First-principles data

Y-substituted ZrO2 in the tetragonal P42/nmc structure (6.25% of cation sites, filled layer by layer in adjacent planes normal to the polar phase's c axis) with charge-balancing vacancies on 1.56% of the O sublattice (Zr30Y2O63 cell at its equilibrium lattice parameters) was studied in DFT-LDA, where its minimum pseudocubic lattice parameter equals 5.045 Å, its pseudocubic lattice parameter bpc, with apc ≤ bpc ≤ cpc equals 5.052 Å and its largest of the three pseudocubic cell lengths equals 5.097 Å.

PhEt adsorbed on Ru(0001) (PhEt: ethylbenzene) was studied in r2SCAN+rVV10//rev-vdW-DF2 (remark: the same calculation in rev-vdW-DF2 missed its lab check on binding energies), where its harmonic-oscillator adsorption free energy at 10 Pa, 200 °C equals -1.71 eV, its harmonic-oscillator adsorption free energy at 10 Pa, 300 °C equals -1.43 eV and its harmonic-oscillator adsorption free energy at 10 Pa, 400 °C equals -1.15 eV.

N adsorbed on the clean m-HfO2(001) surface (θ = 0.95 nm⁻²) was studied in rev-vdW-DF2//r2SCAN+rVV10 (remark: not checked against measurements; the surface is metastable, as it has a lower form; a bond of the surface opens), where its ΔE_ads (negative means binding) equals -2.75 eV and its E(adsorbate/surface) − E(surface) − ½E(N2) equals 2.40 eV.

Within r2SCAN ΔSCF on HSE06 geometries, an O atom (bonded to 3 Hf at 2.10 to 2.21 Å; 5.5 Å into the amorphous HfO2 from the interface) in a stack of HfO2 on In-terminated InP(001) (remark: atoms' shifts narrowly missed their lab check; one small model of the interface) is found to have an O 1s CLS vs. mean BE inside a-HfO2 of -0.25 eV.

Within HSE06 on r2SCAN geometries, an In atom (neighbours O at 2.14, 2.15, 2.18, 2.22, 2.31 and 2.52 Å; nearest metal Zn at 3.03 Å; 2.76 Å from the defect) at interstitial H (charge 0; as H on metal; nearest metals In at 2.0 Å, Ga at 2.1 Å, Ga at 2.7 Å, Ga at 2.7 Å and In at 2.8 Å) in amorphous InGaZnO4 (cooled at 3 K/ps) (remark: a learned potential made the glass; the structure isn't a minimum in HSE06; this form is never the stable one in HSE06) is found to have an integrated s spin density within the atom's PAW sphere of -0.002 electrons, a p spin population ρp inside the atom's PAW sphere of -0.002 electrons and a d contribution to the atomic spin moment inside the PAW sphere of 0.000 electrons.

Solute Al atoms in nickel silicide (NiSi) (space group Pnma) (rich limits from the elemental reference phases or the onset of spontaneous vacancy formation, neglecting secondary compound phases) was studied in PBEsol on r2SCAN geometries (remark: the same calculation in r2SCAN missed its lab check; this route is in doubt), where its activation energy for Si-vacancy-mediated diffusion at equilibrium under Ni-rich conditions, referenced to the most stable site equals 2.39 eV and its activation energy for Si-vacancy-mediated diffusion at equilibrium under Si-rich conditions, referenced to the most stable site equals 3.57 eV.

Within optB86b-vdW on r2SCAN geometries, solute Ag atoms in titanium silicide (TiSi2) (space group Fddd) (rich limits from the elemental reference phases or the onset of spontaneous vacancy formation, neglecting secondary compound phases) (remark: not checked against measurements) is found to have an equilibrium activation energy for diffusion by the interstitial mechanism, relative to its most stable site (Ti-rich limit) of 3.18 eV and an equilibrium activation energy for diffusion by the interstitial mechanism, relative to its most stable site (Si-rich limit) of 2.83 eV.

a regular O atom near the interface of amorphous Al2O3 on amorphous InGa3Zn2O8 (0.8 Å into the amorphous InGa3Zn2O8 from interface 2, total charge +1, reaction: O-H → H on another O, sought towards the channel's middle) was studied in HISS (remark: one path at one site in one model; an end point may not be fully relaxed; a higher saddle may be missing; the path dips below its start; the reactants have a lower arrangement; not checked against measurements), where its forward barrier height equals 0.20 eV.

Within optB88-vdW//rev-vdW-DF2, atomic Cl adsorbed on Al/Sc-terminated Al3Sc(111) precovered with 13.8 Al per nm² (surface cell area 1.16 nm²) (remark: the same calculation in rev-vdW-DF2 missed its lab check on clean surfaces) is found to have a binding energy to the surface (negative if bound) of -3.66 eV and a change in adsorption energy relative to the clean surface (positive = weaker binding) of 0.36 eV.

the aqueous conversion of [B(H3SiO4)(OH)3]⁻ (tetrahedral, singlet, ligand bound by 1 O, protonated at O ×3) to [BO(H3SiO4)(OH)]⁻ (trigonal planar, singlet, ligand bound by 1 O, protonated at O ×3) (balanced by liquid water; ligand, in any protonation state: silicate) was studied in LC-ωPBE-D3(BJ)/SMD//B3LYP-D4 with no outer waters (remark: not checked against measurements), where its standard Gibbs energy difference (products − reactants) at 25 °C equals 12.7 kJ/mol.

Copper interstitial migration in titanium silicide (Ti5Si3) (space group P6_3/mcm) was studied in DFT (r2SCAN), where its Cu magnetic moment in the lowest-energy configuration equals 0.0 Bohr magnetons, its ground-state relaxation volume equals 12.2 Å^3, its minimum Cu-Ti distance in the ground state equals 2.38 Å and its minimum Cu-Si distance in the ground state equals 2.98 Å.

Within r2SCAN on r2SCAN+rVV10 geometries, a Cl atom (bonded to Al and 2 Ru of the surface) of reacted TaCl5 (split into Cl4Ta (on Al and Ru) and Cl (on Al and Ru)) on bare RuAl(110) (coverage 1.00 per nm²) (remark: other products may be lower) is found to have a net Bader charge of the chlorine atom in the ground state of -0.62 e, a Q_Bader of Cl (final state, incl. core-hole charge) of -0.11 e and an increase in the adsorbate's Bader electron population with the core hole (an overestimate of the charge transfer) of 0.57.

Within PBEsol on HSE06 geometries, the point defect C_i in 3C-CSi (space group F-43m) (3C polytype, charge +1, spin 1/2, about D2 symmetry, nucleus: C with 4 Si at 1.86 to 1.89 Å, 5.76 Å from the atom with the most spin, mean of 4 alike) is found to have an A_iso(¹³C) of 4.28 MHz, a dipolar ¹³C hyperfine coupling constant T (A∥ = a_iso + 2T) of 0.45 MHz and a net spin within the atom's Voronoi cell of 0.005 electrons.

a vacancy on an O site in a stack of (010)-oriented monoclinic HfO2 between Mo(110) electrodes, enriched by 5.6 O atoms per square nanometre (in m-HfO2, 4.5 Å from the outermost atomic plane of the electrode at interface 1, coordinated by 3 Hf, 9.4×10¹³ cm⁻²) was studied in LAK (remark: one site in one model), where its charge state at the electrode Fermi level equals 2 e and its ΔN_Bader of the electrode due to the defect (positive for electrons gained) equals 0.98.

A C atom (bonded to 3 Si at 1.80 Å; 0.0 Å from the defect's centre; 0.7 Å into the 4H-SiC from the interface at the C face (000-1) of 4H-SiC) at a C dangling bond (backed by three Si) (charge -1; 0.7 Å into the 4H-SiC from the interface at the C face (000-1) of 4H-SiC) in a stack of model 3 of a 4H-SiC slab with SiO2-covered polar surfaces was studied in HSE06 ΔSCF (remark: atoms' shifts narrowly missed their lab check; one small model of the interface), where its C 1s XPS peak shift toward higher binding energy relative to the mean line inside defect-free 4H-SiC equals -2.05 eV.

Within transition-state theory on r2SCAN+rVV10, the reaction H* + H* → H2(g) (recombinative desorption) at the two atoms of one dimer (Si-H and Si-H) on otherwise uncovered silicon (001) surface with 2×1 periodicity (2.36 nm² surface cell) (remark: this method missed its lab check on barriers) is found to have a decadic logarithm of the kinetic constant for passing over the barrier, k in s⁻¹, at 400 °C of -4.5, a decadic logarithm of the kinetic constant for passing over the barrier, k in s⁻¹, at 600 °C of -0.4, a decadic logarithm of the kinetic constant for passing over the barrier, k in s⁻¹, at 800 °C of 2.2 and a decadic logarithm of the kinetic constant for passing over the barrier, k in s⁻¹, at 1000 °C of 4.0.

Within DFT (PBEsol), ZrRuSi (space group P-62m) (r2SCAN structure) is found to have a mean Fermi velocity vF of 4.83 ×10⁵ m/s.

Within transition-state theory on HSE06-D3(BJ)//r2SCAN+rVV10, the reaction F* + MoOCl4 → Cl* + MoOFCl3 on non-crystalline Al2O3 with an areal fluorine density of 7.2 atoms nm⁻² (surface cell area 1.11 nm², p = 10 Pa) (remark: r2SCAN+rVV10 missed its lab check on sticking probabilities; a lower path may exist; one patch of a glass that a learned potential made; the slab has a lower form) is found to have a base-10 logarithm of the reverse rate coefficient in s⁻¹ at 250 °C of 11.1 and a lg of the reactive collision probability at the surface at 250 °C of -3.1.

the aqueous equilibrium [In(H2O)6]³⁺ + C5HF6O2⁻ ⇌ [In(C5HF6O2)(H2O)4]²⁺ + 2 H2O (ligand, in any protonation state: hexafluoroacetylacetonate) was studied in LC-ωPBE-D3(BJ)/SMD//B3LYP-D4 with no outer waters (remark: the same calculation in ωB97M-V/SMD missed its lab check; the method's mean absolute error on like measurements is 8.8 log units), where its binding constant expressed as log10 K at 25 °C equals 8.2.

A Ga atom (bonded to 1 H at 1.84 Å and 4 N at 1.98 to 2.04 Å; bonded to the added H; 4.2 Å into the Al0.25Ga0.75N from the interface at the Ga face (0001) of GaN) (the lower in binding energy of 2 such) at interstitial H (charge -1; 4.8 Å into the Al0.25Ga0.75N from the interface at the Ga face (0001) of GaN) in a stack of pseudomorphic Al0.25Ga0.75N/GaN(0001) was studied in hybrid DFT (HSE06) (remark: one small model of the interface; the alloy is an ordered stand-in), where its IAO atomic charge of gallium in the electronic ground state equals 0.82 e.

Within ωB97X-D3(BJ), the bimolecular gas-phase exchange Nb(CH3)3Cl2 + SiH2Cl2 → Nb(CH3)2Cl3 + SiH2ClCH3 is found to have a distance between the Nb and C atoms of the reacting bond in the first reactant of 2.13 Å, a Mayer bond order (MBO) of the reactive Nb–C bond in the first reactant of 1.13, a Hirshfeld atomic charge on niobium in reactant 1 of 0.79 e, a reacting Si-Cl bond distance in reactant 2 of 2.04 Å, a MBO(Si–Cl) for the reacting bond in the second reactant of 1.18 and a q(Si) (Hirshfeld, second reactant) of 0.35 e.

A Zn atom (neighbours O at 1.85, 1.87 and 1.91 Å; nearest metal In at 3.01 Å; 2.28 Å from the defect) at an O vacancy (charge +2; the missing O was bonded to 1 In, 1 Ga and 2 Zn; nearest metals Zn at 2.3 Å, Zn at 2.3 Å, Ga at 2.9 Å, Ga at 3.2 Å and In at 3.7 Å) in amorphous mixed oxide of indium, gallium and zinc in the atomic proportions 4:2:3 was studied in HSE06 on r2SCAN geometries (remark: such values missed their lab check; a learned potential made the glass; includes a lasting rearrangement of the glass), where its ⁶⁷Zn quadrupole coupling constant (C_Q) equals 60.0 MHz and its η (EFG) equals 0.23.

A v_P-v_In pair in zinc-blende InP (ground-state structure at each charge state q) was studied in DFT (r2SCAN), where its (0/−2) charge transition level above the VBM equals 0.62 eV, its pressure coefficient of ε(0/-2) − EV equals -91 meV/GPa and its pressure coefficient of the (0/-2) transition level relative to the conduction band, as depth below the CBM equals 177 meV/GPa.

Within optB88-vdW//r2SCAN+rVV10, the reaction AlMe2(OiPr) → C5H12AlO* + H* (by C-H scission; AlMe2(OiPr) = isopropoxodimethylaluminium) on clean (110) facet of Mo (1.12 nm² supercell) (remark: r2SCAN+rVV10 missed its lab check on barriers; a lower path may exist; other bonds change too) is found to have a surface reaction barrier starting from the adsorbed state of 0.37 eV, an energy of the transition state with respect to the separated reactants of -2.13 eV and a highest energy barrier from a minimum lying on the path itself of 0.51 eV.